second transition state in the aqueous cleavage of the Si-O bond of SiF2-O in the ring SiF2O(SiH2O) (a cluster model of strained SiO2) by HF, 3 further explicit waters, etchant at 1 mol/L, associative path; at this point: Si-F forms and 2 H transfers / B3LYP-D4/C-PCM / internuclear distance of the scissile Si–O bond to the leaving group: 1.740 Å / imaginary frequency magnitude: 254 1/cm / length of the forming Si–F bond: 2.148 Å / forming bond–leaving group bond angle: 86 deg
intermediate in the aqueous cleavage of the Si-O bond of Si(OH)2-O in the ring Si(OH)2O(SiH2O) (a cluster model of strained SiO2) by HF, 3 further explicit waters, etchant at 1 mol/L, associative path; at this point: adduct / B3LYP-D4/C-PCM / internuclear distance of the scissile Si–O bond to the leaving group: 1.862 Å / new Si–F bond length: 1.690 Å / angle between the newly formed bond and the leaving-group bond: 173 deg